First-principles data

* Tl16Hg7NbTe16 (P1): r2SCAN+rVV10 site magnetic moment (max.) 0.60 μB, saturation magnetization 0.00 T, energy of the lowest non-ferromagnetic order relative to the ferromagnetic state -4 meV per magnetic atom
* ThFe2Si2(103) surface (I4/mmm), ISPIN = 1: r²SCAN γ_surf 1.90 J/m2